zirconium (No. 194), migration of the nitrogen interstitial, highest saddle point along the three-dimensional migration path, N with 4 Zr in its first coordination shell by r²SCAN -> shortest N-Zr distance 2.03 Å, distance of N from the nearest ideal Zr site 1.82 Å, length of N's hop 2.27 Å